DFT results

According to GGA-PBE, SbVAs₂Cl₂ (space group P6̄m2, #187) (in the unit cell of SbVAs₂Br₂) has a D(E) averaged from about 0.2 eV below to about 0.2 eV above E_F of 0.370 states/eV per atom, a spin polarization near the Fermi level of 28.06 % and a maximum local spin moment of 0.739 μ_B.